Ta in Im-3m, random distribution of interstitial fluorine, concentration of 6.0 per 100 host sites by GGA-PBEsol => smallest nearest-neighbour separation between fluorine atoms 2.18 angstrom, minimum F–Ta nearest-neighbor distance 2.03 angstrom, smallest nearest-neighbour separation between tantalum atoms 2.56 angstrom
ZrN in Fm-3m, F randomly substituted for N, defect-to-lattice-site ratio 2.9:100, corresponding to 6% of the nitrogen positions by GGA-PBEsol => smallest nearest-neighbour separation between fluorine atoms 2.84 angstrom, minimum F–N nearest-neighbor distance 3.06 angstrom, minimum F–Zr nearest-neighbor distance 2.30 angstrom, smallest nearest-neighbour separation between nitrogen atoms 3.13 angstrom, minimum N–Zr nearest-neighbor distance 2.11 angstrom, smallest nearest-neighbour separation between zirconium atoms 2.98 angstrom